Simulation summary

Cs2RbCrF6 (cesium rubidium chromium fluoride) in #225 by r²SCAN+rVV10 (remark: doubtful: the cell and its end members may not have kept one structure) → Rb3CrF6–Cs3CrF6 mixing energy (Fm-3m endmembers as reference) -40.27 meV/atom